[r2SCAN] CuPd12Sn3 [P4/mmm, tetragonal], gallium dopant on a tin site (site 1 of 2), substituted fraction x = 1/6: substitutional energy = 0.20 eV